{"compound": "ordered Mg0.25Hg0.5Zn0.25Se", "space_group": "I-4, #82", "method": "HSE", "calculated direct gap E_g^dir [eV]": 1.35, "calculated electronic band gap E_g with SOC included [eV]": 1.24}
{"compound": "Si3AsTe6", "space_group": "P2_1/m, #11", "method": "r²SCAN+rVV10", "calculated bandgap energy [eV]": 0.00}